* reaction Co(acac)2(g) + 2 SiH2Cl2(g) → CoSi2(s) + 3 C2H2(g) + 4 CO(g) + 4 H2(g) + 4 HCl(g), acac: acetylacetonate: rev-vdW-DF2 (remark: this method missed its lab check, putting depositions too far uphill) reaction energy (electronic) 14.52 eV, free energy of reaction, ΔG_r, at 200 °C and a partial pressure of 1 bar for each gas 4.92 eV, free energy of reaction, ΔG_r, at 300 °C and a partial pressure of 1 bar for each gas 3.23 eV, free energy of reaction, ΔG_r, at 400 °C and a partial pressure of 1 bar for each gas 1.52 eV
* reaction 1/3 Al(C2H5)3(g) + IrCl(CO)3(g) → Ir(s) + 1/3 AlCl3(g) + 1/2 C2H4(g) + 1/2 C2H6(g) + 3 CO(g): optB88-vdW//rev-vdW-DF2 (remark: this method missed its lab check, putting depositions too far uphill) reaction energy (electronic) 0.99 eV, free energy of reaction, ΔG_r, at 200 °C and a partial pressure of 1 bar for each gas -1.08 eV, free energy of reaction, ΔG_r, at 300 °C and a partial pressure of 1 bar for each gas -1.48 eV, free energy of reaction, ΔG_r, at 400 °C and a partial pressure of 1 bar for each gas -1.86 eV
* reaction 3 Ir(acac)(CO)2(g) + 5 SiH3N(CH3)2(g) → Ir3Si5(s) + 3 CH3C(O)CHCCH2(g) + 2 CH3NCH2(g) + 3 HCN(g) + 9 CO(g) + 35/2 H2(g), acac: acetylacetonate: RPBE//rev-vdW-DF2 (remark: this method missed its lab check, putting depositions too far uphill) reaction energy (electronic) 17.38 eV, free energy of reaction, ΔG_r, at 200 °C and a partial pressure of 1 bar for each gas -3.20 eV, free energy of reaction, ΔG_r, at 300 °C and a partial pressure of 1 bar for each gas -6.74 eV, free energy of reaction, ΔG_r, at 400 °C and a partial pressure of 1 bar for each gas -10.32 eV
* reaction 1/2 [RhCl(CO)2]2(g) + 1/2 SiH4(g) → Rh(s) + 1/2 SiCl2(g) + 2 CO(g) + H2(g): rev-vdW-DF2 (remark: this method missed its lab check, putting depositions too far uphill) reaction energy (electronic) 1.50 eV, free energy of reaction, ΔG_r, at 200 °C and a partial pressure of 1 bar for each gas -0.31 eV, free energy of reaction, ΔG_r, at 300 °C and a partial pressure of 1 bar for each gas -0.65 eV, free energy of reaction, ΔG_r, at 400 °C and a partial pressure of 1 bar for each gas -0.99 eV
* reaction WOCl4(g) + 5 SiH4(g) → WSi2(s) + 2 SiCl2(g) + SiO(g) + 10 H2(g): RPBE//rev-vdW-DF2 (remark: this method missed its lab check, putting depositions too far uphill) reaction energy (electronic) 1.49 eV, free energy of reaction, ΔG_r, at 200 °C and a partial pressure of 1 bar for each gas -2.91 eV, free energy of reaction, ΔG_r, at 300 °C and a partial pressure of 1 bar for each gas -3.74 eV, free energy of reaction, ΔG_r, at 400 °C and a partial pressure of 1 bar for each gas -4.59 eV
* reaction Ru(acac)2(CO)2(g) + 2 CH3CH2OH(g) → Ru(s) + 2 CH3CHO(g) + 9/2 C2H4(g) + 3 CO2(g), acac: acetylacetonate: optB88-vdW//rev-vdW-DF2 (remark: this method missed its lab check, putting depositions too far uphill) reaction energy (electronic) 3.93 eV, free energy of reaction, ΔG_r, at 200 °C and a partial pressure of 1 bar for each gas -1.37 eV, free energy of reaction, ΔG_r, at 300 °C and a partial pressure of 1 bar for each gas -2.35 eV, free energy of reaction, ΔG_r, at 400 °C and a partial pressure of 1 bar for each gas -3.32 eV
* reaction Ta((CH3)3CN)(N(CH3)2)3(g) + 3 [Al(CH3)2Cl]2(g) → Al3Ta(s) + 3 Al(CH3)Cl2(g) + CH3C(CH2)CH3(g) + 3 CH3NCH2(g) + 3/2 C2H4(g) + HCN(g) + 2 H2(g) + 5 CH4(g): optB88-vdW//rev-vdW-DF2 (remark: this method missed its lab check, putting depositions too far uphill) reaction energy (electronic) 9.41 eV, free energy of reaction, ΔG_r, at 200 °C and a partial pressure of 1 bar for each gas 0.42 eV, free energy of reaction, ΔG_r, at 300 °C and a partial pressure of 1 bar for each gas -1.25 eV, free energy of reaction, ΔG_r, at 400 °C and a partial pressure of 1 bar for each gas -2.90 eV
* the reaction Ni(iPr-dad)2(g) + 4 SiH2I2(g) → NiSi2(s) + iPr-dad(g) + 2 SiI4(g) + CH3CHCH2(g) + CH2CCH2(g) + 2 HCN(g) + 6 H2(g), iPr-dad: 1,4-diisopropyl-1,4-diazabutadiene: RPBE//rev-vdW-DF2 (remark: this method missed its lab check, putting depositions too far uphill) reaction energy (electronic) 3.68 eV, free energy of reaction, ΔG_r, at 200 °C and a partial pressure of 1 bar for each gas -2.58 eV, free energy of reaction, ΔG_r, at 300 °C and a partial pressure of 1 bar for each gas -3.69 eV, free energy of reaction, ΔG_r, at 400 °C and a partial pressure of 1 bar for each gas -4.80 eV
* the reaction RuH2(PF3)4(g) + 18 Al(CH3CH(CH2)CH3)3(g) → RuAl6(s) + 12 Al(CH3CH(CH2)CH3)2F(g) + 8 CH3CH(CH3)CH3(g) + 22 CH3C(CH2)CH3(g) + 2 H2(g) + 4 PH3(g): RPBE//rev-vdW-DF2 (remark: this method missed its lab check, putting depositions too far uphill) reaction energy (electronic) -9.93 eV, free energy of reaction, ΔG_r, at 200 °C and a partial pressure of 1 bar for each gas -34.77 eV, free energy of reaction, ΔG_r, at 300 °C and a partial pressure of 1 bar for each gas -39.44 eV, free energy of reaction, ΔG_r, at 400 °C and a partial pressure of 1 bar for each gas -44.06 eV
* reaction 7/3 Al3Sc(s) + Al(C2H5)3(g) → 2 Al4C3(s) + 7/3 ScH2(s) + 31/6 H2(g): rev-vdW-DF2 (remark: this method missed its lab check, putting depositions too far uphill) reaction energy (electronic) -1.56 eV, free energy of reaction, ΔG_r, at 200 °C and a partial pressure of 1 bar for each gas -4.49 eV, free energy of reaction, ΔG_r, at 300 °C and a partial pressure of 1 bar for each gas -4.79 eV, free energy of reaction, ΔG_r, at 400 °C and a partial pressure of 1 bar for each gas -5.09 eV
* the reaction Ru(acac)2(CO)2(g) → Ru(s) + 11/2 C(s) + 3 CO2(g) + 7/2 CH4(g), acac: acetylacetonate: r2SCAN+rVV10//rev-vdW-DF2 (remark: this method missed its lab check, putting depositions too far uphill) reaction energy (electronic) -2.85 eV, free energy of reaction, ΔG_r, at 200 °C and a partial pressure of 1 bar for each gas -6.47 eV, free energy of reaction, ΔG_r, at 300 °C and a partial pressure of 1 bar for each gas -7.16 eV, free energy of reaction, ΔG_r, at 400 °C and a partial pressure of 1 bar for each gas -7.82 eV
* the reaction 2 TiSi2(s) + TiF4(g) → 3 TiSi(s) + SiF4(g): RPBE//rev-vdW-DF2 (remark: this method missed its lab check, putting depositions too far uphill) reaction energy (electronic) -0.28 eV, free energy of reaction, ΔG_r, at 200 °C and a partial pressure of 1 bar for each gas -0.07 eV, free energy of reaction, ΔG_r, at 300 °C and a partial pressure of 1 bar for each gas -0.03 eV, free energy of reaction, ΔG_r, at 400 °C and a partial pressure of 1 bar for each gas 0.01 eV